Simulation summary

Q: What does PBEsol + spin-orbit coupling give for Y5SbP4 (R-3m)?
A: The plasma energy ħω_p is 2.5 eV, the root mean square electron velocity on the Fermi surface is 0.57 ×10⁶ m/s, the ω$_{log}$ is 17 meV, the coupling-weighted RMS phonon energy is 22 meV, the λ⟨ω²⟩ is 87 meV² and the λ-weighted median phonon energy is 18 meV.